First-principles data

DFT-r2SCAN gives In<sub>3</sub>Ca<sub>7</sub>O<sub>2</sub> (Cmmm) a heat of formation of -1.41 eV/atom.
DFT-r2SCAN predicts that Ga<sub>3</sub>Hf<sub>10</sub>Sb<sub>3</sub> (Fmm2) has a heat of formation of -0.58 eV/atom.
r²SCAN+rVV10 predicts that DyMg<sub>4</sub>O<sub>10</sub>B<sub>3</sub> (Cm) has a heat of formation of -3.04 eV/atom.
Measurements on Na2TiO3 (A) find a formation enthalpy of -1576.1 kJ/mol (298 K). DFT-r2SCAN gives Na2TiO3 (C2/c) a heat of formation of -2.68 eV/atom.
r²SCAN+rVV10 gives Fe2Al2Se5 (P-3m1) a heat of formation of -0.64 eV/atom.
In experiments on CdTiO3 (α), the formation enthalpy is -294.42 kcal/mol (298 K). r²SCAN+rVV10 gives CdTiO3 (Pna21) a heat of formation of -2.59 eV/atom.
DFT-r2SCAN gives Ga<sub>2</sub>CaAs<sub>2</sub> (R-3m) a heat of formation of -0.78 eV/atom.
DFT-r2SCAN predicts that Tm2V3Ge4 (Pnma) has a heat of formation of -0.68 eV/atom.
DFT-r2SCAN gives CdInAlO4 (Cmcm) a heat of formation of -2.15 eV/atom.
DFT-r2SCAN gives WV<sub>8</sub>In<sub>7</sub>O<sub>32</sub> (C2/m) a heat of formation of -2.26 eV/atom.
DFT-r2SCAN predicts that ScTi3C4 (Pm-3m) has a heat of formation of -0.77 eV/atom.
DFT-r2SCAN gives CdAgSb (F-43m) a heat of formation of -0.01 eV/atom.
Experiment gives Mg2V2O7 (phase not stated) a formation enthalpy of -2.6779 eV/atom (298 K). r²SCAN+rVV10 gives Mg2V2O7 (C2/c) a heat of formation of -2.81 eV/atom.
r²SCAN+rVV10 predicts that PdTh<sub>2</sub> (I4/mcm) has a heat of formation of -0.51 eV/atom.
DFT-r2SCAN gives PtPd<sub>2</sub>PrB (P4mm) a heat of formation of -0.77 eV/atom.
r²SCAN+rVV10 predicts that Au<sub>3</sub>K<sub>3</sub>I<sub>8</sub> (C2/c) has a heat of formation of -0.76 eV/atom.
DFT-r2SCAN predicts that Ga<sub>3</sub>Ni<sub>2</sub>La<sub>3</sub> (Cmcm) has a heat of formation of -0.57 eV/atom.
DFT-r2SCAN predicts that Al<sub>5</sub>Mn<sub>2</sub>Hf (I4/mmm) has a heat of formation of -0.39 eV/atom.
DFT-r2SCAN predicts that Ag<sub>4</sub>P<sub>2</sub>S<sub>7</sub> (C2/c) has a heat of formation of -0.26 eV/atom.
DFT-r2SCAN predicts that TaHf<sub>4</sub>C<sub>5</sub> (R-3m) has a heat of formation of -1.03 eV/atom.
r²SCAN+U+rVV10 predicts that RuNi<sub>7</sub>O<sub>16</sub> (P-3m1) has a heat of formation of -0.70 eV/atom.
r²SCAN+rVV10 predicts that silver(I) dicyanamide (AgC<sub>2</sub>N<sub>3</sub>) (P3<sub>1</sub>21) has a heat of formation of 0.39 eV/atom.
DFT-r2SCAN gives CuTi<sub>5</sub> (Cmmm) a heat of formation of 0.02 eV/atom.
r²SCAN+rVV10 predicts that Na₃HoI₆ (C2, No. 5) has a heat of formation of -1.52 eV/atom.
DFT-r2SCAN gives TlTaTi<sub>2</sub> (P4/mmm) (nonmagnetic calculation) a heat of formation of -0.03 eV/atom.
DFT-PBEsol predicts that InCuSr<sub>2</sub>O<sub>3</sub>S (P4/nmm) has a heat of formation of -1.88 eV/atom.
r²SCAN+rVV10 gives bismuth selenide chloride (BiSeCl) (Pnma) a heat of formation of -0.82 eV/atom.
DFT-HSE06 gives V<sub>8</sub>BaO<sub>16</sub> (P-1) a heat of formation of -2.72 eV/atom.
DFT-r2SCAN predicts that Pb<sub>2</sub>Pd<sub>4</sub>Sr (I4/mcm) has a heat of formation of -0.49 eV/atom.
r²SCAN+rVV10 predicts that In<sub>2</sub>GeTe<sub>4</sub> (I-4) has a heat of formation of -0.22 eV/atom.
r²SCANh predicts that Zn<sub>4</sub>Mg<sub>7</sub>SrO<sub>12</sub> (P3m1) has a heat of formation of -2.41 eV/atom.
DFT-HSE06 gives ZnNa<sub>2</sub>SiS<sub>4</sub> (I-4) a heat of formation of -1.07 eV/atom.